First-principles data

tetragonal zircon VBiO₄ in I4₁/amd, substitutional Li impurity at the vanadium site, 1/6 substitution / GGA-PBEsol (remark: doubtful) / theoretical largest gap near E_F 1.132 eV
Hf2PtSe4Te2, neutral Te vacancy (next to 3 Hf) in a sheet, 27-atom cell / HSE (remark: doubtful) / theoretical largest gap near E_F 0.691 eV / theoretical highest occupied to lowest unoccupied eigenvalue gap 0.691 eV
BaAg2SiSe2Te2 in Fmm2, Br substituting for Se, 1 in 8 / HSE / theoretical largest gap near E_F 0.867 eV / theoretical highest occupied to lowest unoccupied eigenvalue gap 0.000 eV
Ca₂SrTeO₆ in R3̄, substitutional H impurity at the O site, 1/18 substitution / r²SCAN+D3(BJ)-ATM / theoretical largest gap near E_F 2.294 eV / theoretical highest occupied to lowest unoccupied eigenvalue gap 0.771 eV